formula  space group  case  method  E_vac − E_CBM [eV]
Ga2S3  Cmc21  sheet, 1 layer  r²SCAN+D3(BJ)  4.56